DFT results

OH_ads → H_ads + O_ads on CoSi₂(111), Si-terminated / r²SCAN+rVV10//rev-vdW-DF2 (remark: not checked against measurements) / reaction energy for separately adsorbed reactants and products 0.19 eV
bare Mo(110), reaction [C5H7O2]* + Mo(NMe2)4 → NMe2* + [C5H7O2]Mo(NMe2)3* (Mo(NMe2)4 = tetrakis(dimethylamido)molybdenum) at a full inhibitor layer of acetylacetone (enol) (bound by Hacac → C5H7O2* + ½ H2; 3.3 per nm²), less one molecule per cell,, 1.54 nm² cell / r²SCAN+rVV10 (remark: not checked against measurements; the reference layer relaxed to a lower form) / energy change of reaction from isolated reactants to adsorbed products 1.46 eV
amorphous SiO₂ with 4.1×10¹⁴ OH/cm², reaction O-H* + AlMe3 → O-AlMe2* + CH4 (AlMe3 = trimethylaluminium) at a full inhibitor layer of acetic acid (bound by AcOH + OH* → C2H3O2* + H2O; 3.4 per nm²), less one molecule per cell,, 1.45 nm² cell, gas at 10 Pa / transition-state theory on r²SCAN+rVV10 (remark: not checked against measurements; one patch of a glass that a learned potential made; the slab has a lower form; with estimated vibrations) / log10 of the rate coefficient for desorption of the gaseous product in s⁻¹ at 250 °C 12.5 / log10 γ (γ = reaction probability per collision) at 250 °C -1.3
antiparallel two-layer stack with the lower GaSe layer on AbbA sites and the upper PtSe₂ layer on CbA sites, sites lettered from the bottom, anions in capitals, strained to a common lattice / DFT (LDA) (remark: not checked against measurements) / theoretical band gap 1.00 eV
SiCl₄ on W(110) precovered with 0.5 ML O in threefold hollow sites, (2×1) cell, coverage 0.88 per nm², reacted: split into SiCl3 (on O) and Cl (on W), 1 Si-Cl bond opened / vdW-DF2 (remark: not checked against measurements; other products may be lower) / reactive adsorption energy relative to the gas-phase molecule (negative = exothermic) -1.07 eV
a-In₂O₃ with interstitial H, 180-atom sample no. 4 / HISS + transition-state theory with r²SCAN prefactors (remark: a learned potential made the glass; the activation energy is too high, to judge by measurements) / log₁₀(D / cm² s⁻¹) in charge state +1 at 100 °C -19.7 / log₁₀(D / cm² s⁻¹) in charge state +1 at 200 °C -15.8 / log₁₀(D / cm² s⁻¹) in charge state +1 at 300 °C -13.2 / log₁₀(D / cm² s⁻¹) in charge state +1 at 400 °C -11.4
gas-phase reaction NH3 + SiF(OSiH3)3 → HF + Si(NH2)(OSiH3)3, second reactant: a molecular model of a fluoride; surface modeled: silica / transition-state theory with Eckart tunneling on ωB97M-V//ωB97X-D3(BJ) (remark: not checked against measurements) / log10 k at 100 °C (high-pressure limit, k in cm³ molecule⁻¹ s⁻¹) -27.2 / log10 k at 200 °C (high-pressure limit, k in cm³ molecule⁻¹ s⁻¹) -24.4 / log10 k at 300 °C (high-pressure limit, k in cm³ molecule⁻¹ s⁻¹) -22.5 / log10 k at 400 °C (high-pressure limit, k in cm³ molecule⁻¹ s⁻¹) -21.2
neutral P atom interacting with a neutral Sn atom in vacuum, lowest electronic state found, head-on collision, by centre-of-mass energy / scalar-relativistic r²SCAN (remark: not checked against measurements) / minimum interatomic separation R_min in a collision at 1 eV 1.786 angstrom / minimum interatomic separation R_min in a collision at 3 eV 1.710 angstrom / minimum interatomic separation R_min in a collision at 10 eV 1.550 angstrom / minimum interatomic separation R_min in a collision at 30 eV 1.326 angstrom / minimum interatomic separation R_min in a collision at 100 eV 1.037 angstrom / minimum interatomic separation R_min in a collision at 300 eV 0.800 angstrom